Simulation summary

According to ωB97M-V/SMD//B3LYP-D4 with no outer waters, the [Cr(OH)(H<sub>2</sub>O)<sub>4</sub>]⁺ cation in water (square pyramidal, quintet) has a Wiberg bond order of the Cr–hydroxide bond of 0.50, a Cr–O<sub>w</sub> Wiberg bond index (min) of 0.10 and a greatest Cr–O<sub>w</sub> Wiberg index among the water ligands of 0.25.